Task: estimate the EAM (force field) result for Co1 Cu8 in I4/mmm.
Answer: isotropic shear modulus μ (Hill approximation) 50.93 GPa, Hill-averaged Young's modulus 135.6 GPa, elastic stiffness c11 222.6 GPa, elastic stiffness c12 63.11 GPa, elastic stiffness c13 116.8 GPa and elastic stiffness c33 169.1 GPa

Task: estimate the PET-OMat-S (machine-learned potential) result for Hf4 N6 Nb1 W1 in Amm2.
Answer: isotropic shear modulus μ (Hill approximation) 152.5 GPa, Hill-averaged Young's modulus 387.8 GPa, Poisson's ratio ν$_{H}$ in the Hill approximation 0.272, longitudinal wave velocity of the polycrystalline aggregate 6.072 km s⁻¹, polycrystalline shear wave velocity 3.399 km s⁻¹ and elastic-constant Debye temperature T$_{D}$ 502.4 K